First-principles data

| compound | system | functional | remark | result |
|---|---|---|---|---|
| an isolated pair of neutral Li and Tc atoms | lowest electronic state found, relative to the separate atoms | scalar-relativistic ωB97M-V | not checked against measurements | interaction energy at a separation of 0.1 Å 8805.4 eV; interaction energy at a separation of 0.125 Å 6073.0 eV; interaction energy at a separation of 0.15 Å 4393.2 eV; interaction energy at a separation of 0.2 Å 2567.0 eV; interaction energy at a separation of 0.25 Å 1667.7 eV; interaction energy at a separation of 0.3 Å 1142.9 eV |
| rock-salt titanium(IV) carbide | fluorine interstitial (F_{i}), in the most stable geometry along its diffusion pathway | RPBE | a rival form or path lies close; not checked against measurements | V_rel 11.7 Å3 |
| polar orthorhombic ZrO2 (space group 29) with cation-site In at 6.25% and compensating O vacancies on 1.56% of the O sublattice | (001) epitaxial film, +2% biaxial strain, alloy modeled by one Zr30In2O63 SQS | r2SCAN+rVV10 | - | average Born effective charge of In 3.65 e; average Born effective charge of Zr 5.33 e; average Born effective charge of O -2.66 e |
| gas-phase dissociative ionization e⁻ + ZnEt → Zn⁺ + C2H5 + 2 e⁻ | - | PBE0-D3(BJ)//ωB97X-D3(BJ) | not checked against measurements | thermochemical onset at 0 K 9.77 eV |